Simulation summary

3C-SiC (F-43m), Bi on Si's site, charge +1, no free-carrier scattering, 1e20 defects/cm³
functional: PBEsol (partly with r2SCAN force constants) + T-matrix and Boltzmann transport
remark: the same calculation in r2SCAN missed its lab check on dopants that give free carriers; the defect's scattering is probably a little low; from a small supercell, whose images affect the defect strongly
average inverse relaxation time for phonon-defect scattering at 2 THz (force-constant change ΔK only): 0.037 ns⁻¹
average inverse relaxation time for phonon-defect scattering at 3 THz (force-constant change ΔK only): 0.27 ns⁻¹
average inverse relaxation time for phonon-defect scattering at 4 THz (force-constant change ΔK only): 1.3 ns⁻¹
average inverse relaxation time for phonon-defect scattering at 6 THz (force-constant change ΔK only): 18 ns⁻¹
average inverse relaxation time for phonon-defect scattering at 8 THz (force-constant change ΔK only): 83 ns⁻¹
average inverse relaxation time for phonon-defect scattering at 12 THz (force-constant change ΔK only): 20 ns⁻¹

aqueous cleavage of the Si-N bond of Si(NH2)3-NH2 (a cluster model of silicon nitride) by water (helped by acetic acid), associative pathway, 3 additional explicit waters, etchant concentration 1 mol/L
functional: ωB97M-V/SMD//B3LYP-D4
remark: this method missed its lab check
ΔE_el of the H-transfer transition state TS3 vs. separated reactants: -73.0 kJ mol⁻¹
E_rel of intermediate 4 (adduct, electronic energy, zero at isolated reactants): -134.5 kJ mol⁻¹
fifth-intermediate (adduct) electronic energy referenced to the reactants at infinite separation: -141.0 kJ mol⁻¹
E_el(TS4, Si–N cleavage) − E_el(separated reactants): -87.3 kJ mol⁻¹
electronic energy of the post-reactive complex measured from the reactants at infinite separation: -175.4 kJ mol⁻¹